Computed values

| Formula | Symmetry | System | Functional | Valence band maximum below the vacuum level [eV] |
|---|---|---|---|---|
| FeIn3Ti2O10 | No. 4 | (100) surface, outermost layer O, subsurface O and 2 O, from the bulk band edges | HSE | 7.35 |
| MgSnAsP | Cc | (001) surface, ending in half a plane of AsP over MgSn, from the bulk band edges | HSE | 5.69 |